Computed values

| Compound | Space group | Theory | net magnetic moment μ [μ_B/atom] |
|---|---|---|---|
| AlGaZrSi | I4/mmm | r2SCAN meta-GGA | 0.00 |
| SnNH₂I | Immm | optB86b-vdW | 0.00 |
| AuNaSe | I4/mmm | r2SCAN+rVV10 | 0.00 |
| WV₄O₁₃ | Pm | r2SCAN meta-GGA | 0.00 |
| TaSe4 | Cccm | r2SCAN meta-GGA | 0.00 |
| Heusler Ga₂IrLi | - | r2SCAN meta-GGA | 0.00 |
| SnAgCa | Pnma | r2SCAN meta-GGA | 0.00 |
| RbCl₃ | I4/mcm | r2SCAN+rVV10 | 0.00 |
| AgBaO₂ | P4/mmm | DFT (PBEsol) | 0.00 |
| Pb₂InTl | P4/mmm | r2SCAN meta-GGA | 0.00 |
| sodium trithiophosphate (Na₃POS₃) | Cmc2₁ | r2SCAN meta-GGA | 0.00 |
| Cd3ZnTe4 | Pmn21 | r2SCAN+rVV10 | 0.00 |
| AlGaNi | F-43m | r2SCAN meta-GGA | 0.00 |
| Ta₂Se₃S₃ | P2₁/m | vdW-DF3-opt2 | 0.00 |
| Ga₂ZnPtLi₂ | P-3m1 | r2SCAN meta-GGA | 0.00 |
| Al₃CuNi | P3m1 | r2SCAN meta-GGA | 0.00 |